First-principles data

## Y3ZnIn2Al3 (P-62m)
SevenNet-l3i5 (machine-learned potential) results
C44: 30.98 GPa
ν_VRH: 0.346
longitudinal sound speed in the polycrystalline material: 4.298 km s⁻¹
transverse sound velocity vt of the polycrystalline aggregate: 2.083 km s⁻¹
elastic Debye temperature θD: 247.4 K

## Co4Pd3Pt (I4/mmm)
r2SCAN meta-GGA results
density of states within about 0.4 eV of the Fermi energy: 0.857 states/eV per atom
spin polarization ratio near the Fermi energy: -68.90 %
highest Γ-point phonon frequency of the simulation cell: 256.0 1/cm
largest local magnetic moment (spin contribution): 2.202 μ_B

## ScInSSe (R3m)
SevenNet-0 (machine-learned potential) results
remark: without LO-TO splitting
top zone-centre optical mode: 258 1/cm

## Y8Ru2CoNi (P422)
MACE-MPA-0 (machine-learned potential) results
formation enthalpy: -0.24 eV per atom

## Hf3As4 (I-43d)
HSE06 hybrid DFT results
volume per atom: 19.0 Å^3/atom

## Ti4C5 (I4/m)
DFT (PBEsol) results
softest optical mode frequency at q = 0 (negative if unstable): 275.4 1/cm

## Li2BaGeSe2S2 (Fmm2)
DFT (PBEsol) results
bulk modulus K: 39 GPa

## h-ZrRuP
r2SCAN meta-GGA results
volume per atom: 15.2 Å^3/atom